First-principles data

We ran r²SCAN+rVV10 on Fe_6 cluster on the clean TiC(100) surface (minimum-energy piled-up or vertical arrangement) and found that its minimum Fe-Fe interatomic distance in the cluster is 2.30 Å, its d_min(C_surf) is 1.88 Å, its Bader net charge on the supported cluster (positive = electron-deficient) is 0.93 e, its Hirshfeld net spin population N↑ − N↓ of the cluster is 17.6 μ_B and its cluster–support adhesion energy, E_adh (gas-phase cluster fixed in the adsorbed geometry as reference, positive for binding) is 10.77 eV.

When a defect pair of a Sc atom occupying a Hf lattice site and a N atom occupying an O lattice site (Sc_Hf–N_O) in o-hafnium oxide in Pca21 (charge +1, spin 1/2, on the O site with 3 Hf at a mean 2.10 Å, about C1 symmetry, nucleus: O with 4 Hf at 2.12 to 2.29 Å, 2.5 Å from the atom with the most spin) is calculated with HSE06 (remark: the electron may be partly the host's own), the PAW-sphere p spin population of the atom is 0.013 electrons.

When a defect pair of a N vacancy defect and a S atom occupying a N lattice site (Vac_N–S_N) in c-boron nitride (charge +1, spin 1/2, about Cs symmetry, nucleus: S with 4 B at 1.79 to 1.87 Å, part of the defect, 2.95 Å from the atom with the most spin) is calculated with DD-PBE0 on HSE06 geometries (remark: a lower, rearranged state exists), the quadrupole coupling constant (QCC) eQV_zz/h for sulfur-33 is -3.93 MHz and the integrated spin magnetization in the atom's Voronoi volume is 0.017 electrons.

We ran r²SCAN+rVV10//rev-vdW-DF2 on Mo(CO)6(a) → Mo(CO)5(a) + CO(a) on oxygen-precovered molybdenum (321) at 10.8 O nm⁻² (cell cross-section 1.67 nm^2) (remark: the same calculation in rev-vdW-DF2 missed its lab check on clean surfaces' barriers; an adsorbed state may be short-lived; the layer rearranges into a higher form than its reference, and a lower one may exist) and found that its transition-state energy relative to the adsorbed reactant is 0.02 eV.

When a C vacancy near the interface of nitridated SiO2 with the polar faces of 4H-SiC (1.3 Å into the 4H-SiC from interface 1, the Si face, (0001), of 4H-SiC against nitrided SiO2, at a site bonded to 4 Si, Fermi level at the VBM of 4H-SiC, against graphite) is calculated with HISS (remark: one site in one model; the defect moves or rebonds away from this site; not checked against measurements), the E_form(q = +2) is 0.18 eV and the E_form(q = +1) is 2.14 eV.

We ran r²SCAN+rVV10 on the reaction Ca-O + HF → Ca-F + H-O of one molecule with one Ca-O bond in a-CaMgSi2O6 (at one 2.45 Å bond picked for a low product, with the attacked Ca bonded to 5 O, and the leaving O to 1 Si, 1 Mg and 1 Ca at angles of 98° and 137° to the bond, in the product) (remark: a learned potential made the glass; other bonds change too; the molecule falls apart with no barrier) and found that its Ca–O distance (attacked atom to leaving atom) is 3.32 Å, its distance between the attacked Ca and the F of the molecule is 2.22 Å, its F(molecule)–H(transferred) distance is 2.90 Å and its leaving O–transferred H separation is 0.98 Å.

When interstitial Pd in stibnite Sb2S3 in Pnma is calculated with HSE06 (remark: a lower state may be missing; less sure for a partly filled d or f shell; this method missed its lab check), the E(+2/0) - E_VBM is 0.75 eV, the E_CBM - E(+2/0) is 1.09 eV, the E(0/-2) - E_VBM is 1.21 eV and the E_CBM - E(0/-2) is 0.63 eV.

When Mo dopant at the coincidence-site-lattice interface between Rh(111) and two stacked graphene sheets (minimum-energy site, area per solute 0.81 nm², surface cells matched 13:16, θ = 13.9°, ε_graphene = -1.6% and -1.6%) is calculated with r²SCAN+rVV10 (remark: an idealized interface, with no sites tried inside the graphene), the closest Mo-Rh separation at the solute atom is 2.59 Å, the net Bader charge of the Mo solute is 1.14 e, the Hirshfeld spin moment of the Mo solute is 0.00 μ_B and the volume of the Voronoi polyhedron around the Mo solute is 13.2 Å^3.

When a defect pair of a Nb atom occupying a Zr lattice site and a N atom occupying an O lattice site (Nb_Zr–N_O) in monoclinic zirconia in P21/c (charge +1, spin 1/2, on the O site with 3 Zr at a mean 2.09 Å, about C1 symmetry, nucleus: Zr with 6 O at 2.06 to 2.25 Å and 1 N at 2.19 Å, 2.19 Å from the atom with the most spin) is calculated with DD-PBE0 on HSE06 geometries (remark: hardly checked against measurements for such a metal; this charge is never the stable one; the isotropic part lacks core polarization), the anisotropic component (A∥ − A_iso)/2 of the ⁹¹Zr hyperfine tensor is -1.22 MHz.

When aluminum antimonide in F-43m ([100] tensile deformation with full transverse and shear relaxation) is calculated with HSE06 on r²SCAN geometries (remark: the same calculation in r2SCAN missed its lab check), the ideal tensile strength (ITS) estimate at the critical strain from r2SCAN is 18.0 GPa.

We ran HSE06 on r²SCAN geometries on a Zn atom (bonded to 4 O; 3.67 Å from the defect) at interstitial H (charge -1; as a hydroxyl; nearest metals Ga at 2.4 Å, Ga at 2.5 Å, In at 3.1 Å, Ga at 3.3 Å and Ga at 3.3 Å) in a-InGaZnO (In:Ga:Zn = 1:2:1) (remark: such values missed their lab check; a learned potential made the glass; metals trap two of the electrons, and in HSE06 such forms are almost never as stable as charge +1; includes a lasting rearrangement of the glass) and found that its ⁶⁷Zn quadrupolar coupling constant C_Q is 23.4 MHz.

When a Nb atom occupying a Ba lattice site (Nb_Ba) in rhombohedral barium titanate in R3m is calculated with HSE06 (remark: a further charge may be stable), the maximum stable charge state is 3 e and the minimum stable charge state is 0.00 e.

We ran RPBE//rev-vdW-DF2 on MoF5 adsorbed on Si-terminated Mo3Si(110) precovered with 3.0 N(CH3)2 per nm² (1.35 nm² cell) (remark: the same calculation in rev-vdW-DF2 missed its lab check on clean surfaces; the layer rearranges into a higher form than its reference, and a lower one may exist) and found that its surface binding energy of the adsorbate, Eb (negative if bound) is -0.87 eV.

We ran r²SCAN+rVV10 on a freestanding 6-cation-layer (100) slab cleaved from bulk C2/m β-Ga2O3 (indexed on a 12.2 × 3.0 × 5.8 Å cell, 2×1 cell, bare, doped with 1 Sn for Ga and 1 N for O per 35 Å² cell, dopants in the second cation layer) (remark: not checked against measurements) and found that its solution energy (taking up rutile SnO2 and NH3 and giving off β-Ga2O3 and H2O) is 1.867 eV per Sn and its vacuum-level offset of the doped film minus that of the undoped film (dopant-side face relative to the opposite face) is -0.22 eV.

When a Co atom occupying a Ti lattice site (Co_Ti) in rutile titanium dioxide in P42/mnm (spin state with total moment 4 μB for defect charge -1 and 3 μB for defect charge -2) is calculated with HSE06 (remark: the spin is unsure; depends on the cell's size; the host also self-traps holes; such energies were too low in their lab check), the vertical luminescence energy for valence-band hole capture, initial defect charge -2 is 0.51 eV and the vertical excitation energy from the VBM to the defect level, initial charge state -1 is 2.12 eV.

When a Hf atom (in C9H17HfN2; bonded to 2 N and 5 C, and to 2 N of the surface) of reacted HfCp(NMe2)3 (split into C9H17HfN2 (on Al and N) and C2H6N (on Al)) on bare AlN(10-10) (coverage 0.59 per nm²) is calculated with r²SCAN+rVV10 (remark: other products may be lower), the z coordinate relative to the highest non-hydrogen atom of the slab without adsorbate is 1.8 Å.

When an N atom (bonded to H and 2 C, and to Si of the surface) of intact adsorbed pyrrole on bare NiSi (010) substrate (Pnma axes, b < a, c) (adsorbate coverage of 0.89 per nm²) is calculated with RPBE ΔSCF on r²SCAN+rVV10 geometries (remark: not checked against measurements; the thin slab distorts; the surface is metastable, as it has a lower form), the core-level N 1s binding-energy shift (relative to N bonded to H and 2 C in gaseous pyrrole, after adding the adsorbate-free surface's work function) is -1.00 eV.

We ran HISS on a defect pair of an O vacancy defect and a F atom occupying an O lattice site (Vac_O–F_O) in alpha-quartz silica in P3221 (total magnetization (μB): 1 for q = +2, 0 for q = +1, metastable minimum for q = +1) (remark: one charge is never the lowest (negative U); the pair isn't bound at some charges; such barriers missed their lab check, and real ones can be far lower) and found that its Marcus barrier for conduction-band electron capture by the +2 charge state is 2.03 eV, its classical hole capture barrier at charge +1 from the configuration coordinate diagram is 0.54 eV and its Marcus-theory energy barrier to hole capture, initial charge +1 is 0.24 eV.

We ran r²SCAN+rVV10 on rev-vdW-DF2 geometries on an ordered monolayer of the phosphonic acid C18H39O3P (R-PO(OH)2 → RPO3H* + ½ H2, R = octadecyl) on bare θ-TaN(0001), ending in Ta (packing density 4.48 molecules/nm², 1 per supercell) (remark: not checked against measurements) and found that its work function of the bare surface is 5.25 eV.

When W on Hf's site next to interstitial H in HfZrO4 in Pc (net spin 0 μB at charge +3 and 1 μB at charge +2) is calculated with HISS (remark: the pair isn't bound at some charges), the generalized coordinate change ΔQ, charge states +3/+2 is 2.06 amu^½ Å and the largest atomic displacement between the +3 and +2 charge states is 0.15 Å.

We ran r²SCAN+rVV10//rev-vdW-DF2 on the reaction CH2NH2* → CH2* + NH2* on Al-terminated Ni2Al3(10-11) (remark: the same calculation in rev-vdW-DF2 missed its lab check) and found that its transition-state energy relative to the adsorbed reactant is 1.51 eV.

We ran r2SCAN on a defect pair of a native O interstitial and a Ge atom occupying a La lattice site (O_i–Ge_La) in hexagonal lanthanum oxide in P-3m1 (charge -1, on the O site with 4 La at 2.37 to 2.45 Å, atom: O with 1 Ge at 1.80 Å and 3 La at 2.55 to 2.67 Å, 1.8 Å from the defect) and found that its QTAIM atomic charge of O in the ground state is -1.37 e and its Δq_Bader(O) relative to the pristine bulk is 0.00 e.

We ran r²SCAN-D4/SMD//B3LYP-D4 on the reaction of H3PO4 with Ge(OH)F2–OSiH3 (model compound for oxidized SiGe) that cleaves the Ge–O linkage in aqueous solution (extra explicit waters: 3, etchant: 1 M, mechanism: associative) (remark: this method missed its lab check) and found that its Gibbs free energy of association of the separated reactants into the reactant complex at 25 °C is 3.5 kJ mol⁻¹, its ΔG at 25 °C from the separated reactants to the first transition state (Ge–O bond formation with hydrogen transfer) is 3.6 kJ mol⁻¹, its free-energy difference at 25 °C (first intermediate, an adduct, minus separated reactants) is -20.5 kJ mol⁻¹, its relative free energy of TS2 at 25 °C (Ge-O bond formation, separated reactants taken as zero) is -8.1 kJ mol⁻¹, its ΔG(separated reactants → adduct Int2) at 25 °C is -30.4 kJ mol⁻¹ and its free energy of adduct intermediate IM3 with respect to the isolated reactants at 25 °C is -21.0 kJ mol⁻¹.

We ran DD-r²SCAN on a defect pair of the F interstitial and an In vacancy defect (F_i–Vac_In) in cubic indium oxide (In site type: 6 × O at mean 2.19 Å, spin polarization 2 μB at q = 0 and 1 μB at q = -1) (remark: the same atoms are lower as another defect; one charge is never the lowest (negative U); from an extrapolated curve; such barriers missed their lab check, and real ones can be far lower) and found that its Marcus barrier for conduction-band electron capture by the 0 charge state is 0.06 eV.